amorphous SiO2 with free OH at a surface density of 1.4 groups/nm², one impact of a neutral 25 eV H atom, incident along the normal, aimed at a point 0.1 Å from the highest Si atom, on a line that passes 1.28 Å from O at the top and 1.96 Å from H 0.1 Å above the top, slab at 0 K, depths below the host's highest atom, negative above it / r2SCAN molecular dynamics (remark: the pseudopotentials make the closest collision's repulsion too low; one trajectory, not a mean; a learned potential made the glass) / kinetic energy of the substrate at t = 5.7 fs 2.65 eV / kinetic energy of the substrate at t = 6.8 fs 2.72 eV / kinetic energy of the substrate at t = 7.7 fs 2.50 eV / kinetic energy of the substrate at t = 8.7 fs 2.20 eV / kinetic energy of the substrate at t = 9.7 fs 1.89 eV / kinetic energy of the substrate at t = 50 fs 1.27 eV
chlorine-terminated silicon (100) in the 2×1 reconstruction (one Cl at each end of every dimer), one impact of a neutral 50 eV Ar atom, incident at 75° from the normal, on a line that passes 0.97 Å from Cl 1.9 Å above the top and 0.70 Å from Cl 1.9 Å above the top, slab at 0 K, depths below the host's highest atom, negative above it / r2SCAN molecular dynamics (remark: one trajectory, not a mean) / kinetic energy of the substrate at t = 25.9 fs 0.01 eV / kinetic energy of the substrate at t = 30.1 fs 0.03 eV / kinetic energy of the substrate at t = 51.5 fs 0.90 eV / kinetic energy of the substrate at t = 56.9 fs 2.08 eV / kinetic energy of the substrate at t = 69.5 fs 3.78 eV / kinetic energy of the substrate at t = 96.2 fs 2.76 eV
bare Pt(111), one impact of a neutral 4 eV Xe atom, incident at 45° from the normal, on a line that passes 0.88 Å from Pt at the top and 1.29 Å from Pt at the top, slab at 0 K, depths below the host's highest atom, negative above it / r2SCAN molecular dynamics (remark: one trajectory, not a mean) / kinetic energy of the substrate at t = 401.2 fs 0.88 eV
fluorinated m-HfO2(-111) (18.3 F/nm²), one impact of a neutral 5 eV F atom, incident at 90° to the surface plane, undeflected path 1.14 Å from F and 1.30 Å from Hf, respectively 1.0 Å above and 0.5 Å below the highest host atom, depth positive below that atom, target temperature 0 K / r2SCAN molecular dynamics (remark: the total energy wasn't well conserved; one trajectory, not a mean) / kinetic energy of the substrate at t = 1.3 fs 0.00 eV / kinetic energy of the substrate at t = 10.1 fs 0.00 eV / kinetic energy of the substrate at t = 18.9 fs 0.02 eV / kinetic energy of the substrate at t = 25.9 fs 0.53 eV / kinetic energy of the substrate at t = 29.1 fs 1.04 eV / kinetic energy of the substrate at t = 40.8 fs 1.21 eV